We ran HSE06+D3 on a two-dimensional crystal of TiZr$_{2}$HfS$_{8}$ (Pm) (thickness of 2 layers) and found that its mean distance to the closest neighbouring atom is 2.491 Å, its vertical distance between the top and bottom atoms is 8.995 Å and its average interlayer spacing is 6.032 Å.
We ran HSE06+D3(BJ) on a two-dimensional crystal of V$_{2}$MgO$_{2}$F$_{8}$ (C2/m) (thickness of 2 layers) and found that its calculated direct gap E$_{g}$,dir is 5.454 eV.
When Pt6NiZn2 (Fmmm) is calculated with LDA, the mean density of states in a window of roughly ±0.4 eV centred on E$_{F}$ is 0.906 states/eV per atom.
We ran EAM (force field) on AlCu$_{4}$Pt$_{3}$ (R3m) and found that its V/N is 14 Å3/atom.